formula; space group; system; functional; remark; result
Nb3Te2; I4/mmm; -; DFT (r2SCAN); -; ΔEf -0.41 eV atom⁻¹
orthorhombic K2PtS2(011)/tetragonal TlSe(110) junction; -; -; r²SCAN+rVV10 with HSE06 band edges; -; "valence band offset Ev(K2PtS2) − Ev(TlSe) -0.0972 eV; conduction band offset Ec(K2PtS2) − Ec(TlSe) 1.78 eV"
Pnnm InS(010) on Pnma SnS(100); -; -; r²SCAN+rVV10; -; "work of separation per unit area 0.599 J m-2; shortest interfacial contact distance 2.55 Å; interfacial dipole 2.36 eV"
trigonal SrZn2As2(0001) on top of monoclinic TaON(100); -; -; r²SCAN+rVV10; -; "work of separation per unit area 0.608 J m-2; shortest interfacial contact distance 1.99 Å; interfacial dipole -0.260 eV"
MgCuGa; Amm2; -; DFT (r2SCAN); -; weight gain in the first step of magnesium uptake 15.4 %
cubic Nb3Pt(100) on top of A15 Nb3Au(100); -; -; r²SCAN+rVV10; -; "work of separation per unit area 5.54 J m-2; shortest interfacial contact distance 2.55 Å; contact potential 0.550 eV"
orthorhombic InS(010)/cubic SrZrO3(110) junction, lattice match 2; -; -; r²SCAN+rVV10 with HSE06 band edges; -; "valence band offset Ev(InS) − Ev(SrZrO3) 1.83 eV; conduction band offset Ec(InS) − Ec(SrZrO3) -1.13 eV"
cubic ZnTe(110)/TiO2(101) (I4_1/amd) junction; -; -; r²SCAN+rVV10 with HSE06 band edges; -; "valence band offset Ev(ZnTe) − Ev(TiO2) 2.89 eV; conduction band offset Ec(ZnTe) − Ec(TiO2) 1.33 eV"
NaCl-type NdN(100)/tetragonal CuGaS2(110) junction; -; -; r²SCAN+rVV10 with HSE06 band edges; 4f levels left out; "valence band offset Ev(NdN) − Ev(CuGaS2) -0.0898 eV; conduction band offset Ec(NdN) − Ec(CuGaS2) -1.78 eV"
body-centered cubic Ta(100) contact on hexagonal CuI(11-20), lattice match 2; -; -; r²SCAN+rVV10 with HSE06 band edges; this method failed a lab check: a barrier's change between two metals on one substrate; "Schottky barrier to the conduction band 1.31 eV; Schottky barrier to the valence band 1.28 eV"
cubic Ba2MgWO6(110) on top of monoclinic TiS3(10-1); -; -; r²SCAN+rVV10; -; "work of separation per unit area 0.524 J m-2; shortest interfacial contact distance 1.79 Å; interfacial dipole -0.679 eV"
R3m MoS2(0001) on R-3m AgScO2(11-20), fit 2; -; -; r²SCAN+rVV10 with HSE06 band edges; -; "valence band offset Ev(MoS2) − Ev(AgScO2) 0.00570 eV; conduction band offset Ec(MoS2) − Ec(AgScO2) -2.11 eV"
orthorhombic Ni2Si(100) contact on hexagonal In2Se3(10-10); -; -; r²SCAN+rVV10 with HSE06 band edges; this method failed a lab check: a barrier's change between two metals on one substrate; "Schottky barrier to the conduction band 0.544 eV; Schottky barrier to the valence band 1.32 eV"
LaMoN3; C2/c; partner: Cu(001); DFT (r2SCAN); -; work of adhesion Wad on Cu(001) (r2SCAN) 0.79 J m-2
rhombohedral Bi(0001) contact on cubic LaN(100); -; -; r²SCAN+rVV10 with HSE06 band edges; this method failed a lab check: a barrier's change between two metals on one substrate; "Schottky barrier to the conduction band -0.178 eV; Schottky barrier to the valence band 0.820 eV"
face-centered cubic Pt(100) contact on cubic RuS2(100); -; -; r²SCAN+rVV10 with HSE06 band edges; this method failed a lab check: a barrier's change between two metals on one substrate; "Schottky barrier to the conduction band 0.470 eV; Schottky barrier to the valence band 1.28 eV"
cubic RuAl(110) on top of cubic InP(110); -; -; r²SCAN+rVV10; this method failed a lab check: work of separation; work of separation per unit area 2.54 J m-2
AlPSb (Sb content 87.5%)/GaAsSb (Sb content 50%), coherently strained to (001)-oriented InP; -; -; HSE06 + SOC; -; "conduction band offset Ec(GaAs0.5Sb0.5) − Ec(AlP0.125Sb0.875) -0.326 eV; valence band offset Ev(AlP0.125Sb0.875) − Ev(GaAs0.5Sb0.5) -0.0960 eV; theoretical Eg(AlP0.125Sb0.875) 1.16 eV; theoretical Eg(GaAs0.5Sb0.5) 0.741 eV"
WTeS/WSe2 vdW heterojunction; -; -; r²SCAN+rVV10; -; "areal binding energy 17.7 meV/Å²; van der Waals gap 3.45 Å; interfacial dipole 0.0625 eV"
Pbca PdS2(001) on I41/a BaWO4(001); -; -; r²SCAN+rVV10; -; "work of separation per unit area 0.441 J m-2; shortest interfacial contact distance 2.83 Å; interfacial dipole 0.150 eV"
orthorhombic Si2CN4(100) on top of cubic ZnTe(110); -; -; r²SCAN+rVV10; -; "work of separation per unit area 0.481 J m-2; shortest interfacial contact distance 1.96 Å; interfacial dipole 1.11 eV"
hexagonal AuSn(0001) on top of rhombohedral YOF(0001); -; -; r²SCAN+rVV10; this method failed a lab check: work of separation; work of separation per unit area 0.355 J m-2
CdMgS (Cd content 31.25%)/In0.0625Al0.75Ga0.1875As0.8125P0.1875, coherently strained to (110)-oriented Ge; -; -; HSE06 + SOC; -; "valence band offset Ev(Cd0.3125Mg0.6875S) − Ev(In0.0625Al0.75Ga0.1875As0.8125P0.1875) -1.79 eV; theoretical Eg(Cd0.3125Mg0.6875S) 3.52 eV; theoretical Eg(In0.0625Al0.75Ga0.1875As0.8125P0.1875) 1.97 eV"
cubic AgSbF6(100) on top of cubic SrS(100); -; -; r²SCAN+rVV10; -; "work of separation per unit area 0.861 J m-2; shortest interfacial contact distance 2.33 Å; interfacial dipole 0.676 eV"